Formula, Space group, System, Theory, Calculated energy gap [eV]
Cd5STe4, Imm2, -, PBEsol+D3(BJ), 0.42
titanium platinum nickel germanide (Ti2PtNiGe2), No. 160, "[0001] axis strained by +2%, remaining dimensions unchanged", HSE, 1.05